the C54 TiSi2(001) / 7.7 O atoms per nm² / bcc Mo(110) junction, listed from the bottom up, matched at 4:11 surface cells, strained by up to 2%, each crystal's close-packed rows turned from the last one's by 13°, with a the shortest axis and c the longest by LAK + Landauer transport (remark: the same calculation in r2SCAN missed its lab check on sharp joins of pure metals; an idealized interface; a lower structure may exist) => specific resistance 3.48 fΩ m², average reflection probability for electrons incident from the lower TiSi2 61.6 %, R̄ (incident from top Mo) 81.3 %, areal Landauer conductance 0.2054 ×10¹⁵ S/m²
dissociation of adsorbed CH3NC(CH3)NCH2 into adsorbed CH3NC(CH3)NCH and adsorbed H on the Ru/Si-terminated (110) surface of CsCl-type RuSi by harmonic transition-state theory on rev-vdW-DF2 (remark: this method missed its lab check on barriers) => log10 of the forward rate constant in s⁻¹ at 200 °C 6.3, log10 of the forward rate constant in s⁻¹ at 300 °C 7.5, log10 of the forward rate constant in s⁻¹ at 400 °C 8.3, log₁₀(k_−1/s⁻¹), reverse step, per site with θ = 1 for each reacting adsorbate, T = 300 °C 9.7, base-10 logarithm of the reactive sticking coefficient at 300 °C 0.0